[MACE-MPA-0 (machine-learned potential)] gallium aluminum arsenide Ga₃AlAs₄ (Amm2, orthorhombic), shear strain of +2.25% between the [100] and [010] directions: strain energy = 0.763 meV/atom, stress in shear = 0.459 GPa
[GFN1-xTB (tight binding)] Si₇Ge (P-43m, cubic), -1.2% (001) biaxial strain: strain energy = 2.653 meV/atom, mean in-plane normal stress in the tension-positive convention = -1.611 GPa
[SevenNet-0 (machine-learned potential)] TiTaC2 (R-3m), -0.8% uniaxial strain along [1-100]: strain energy = 0.669 meV/atom, stress along the uniaxial loading direction (positive for tension) = -2.496 GPa
[WC] cubic indium nitride, +3% (111) biaxial strain: strain energy = 21.34 meV/atom, mean in-plane normal stress in the tension-positive convention = 6.976 GPa
[Vashishta (force field)] orthorhombic tridymite (silica) (C222₁, orthorhombic), -2.4% biaxial (100) strain at constant perpendicular cell length: strain energy = 3.901 meV/atom, mean in-plane normal stress in the tension-positive convention = -1.901 GPa
[SevenNet-0 (machine-learned potential)] α-tantalum hemicarbide, -1% (0001) biaxial strain: strain energy = 3.048 meV/atom, mean in-plane normal stress in the tension-positive convention = -3.467 GPa
[PET-OMat-S (machine-learned potential)] NbTi₅C₂N₂ (C2, monoclinic), +2% biaxial (001) strain at constant perpendicular cell length: strain energy = 14.05 meV/atom, mean in-plane normal stress in the tension-positive convention = 9.138 GPa
[PBEsol] barium zirconium titanium oxide Ba₂ZrTiO₆ (Fm-3m, cubic), uniaxial strain ε = -3.6% along [001]: strain energy = 17.18 meV/atom, stress along the uniaxial loading direction (positive for tension) = -11.71 GPa